DFT results

Calculations on C incorporated on the N sublattice (next to 1 Zr) in TiZrBa2N4 in P4mm, tetragonal (1 out of 16) with r2SCAN+rVV10 yield a theoretical occupied-unoccupied gap of 0.000 eV. With optPBE-vdW, we obtain for neutral antisite Fe on the Pt sublattice in PtCo2FeN in P4/mmm, tetragonal (relative to the pure elements, supercell of 30 atoms) (remark: doubtful: it includes the strain energy of another functional's geometry) an E_form of 0.34 eV. Calculations on Ru2LaGeP in I4mm, tetragonal with PET-OMat-S (machine-learned potential) yield a bulk modulus K of 118 GPa. Calculations on ZnCdSi2As4 in I-4, tetragonal with LDA+U yield an electron effective mass of 0.08 m_0.